{"formula": "monoclinic gallia", "case": "(Ca_Ga + F_O) complex, +1 charge state, total spin 1/2, 3-coordinate O site (average O–Ga distance 1.91 Å) and 6-coordinate Ga site (average Ga–O distance 2.00 Å), approximate point group C1", "xc": "HSE06", "net spin on all the Ca atoms [electrons]": 0.00, "net spin on all the F atoms [electrons]": 0.00, "net spin on all the Ga atoms [electrons]": -0.01, "net spin on all the O atoms [electrons]": 1.02}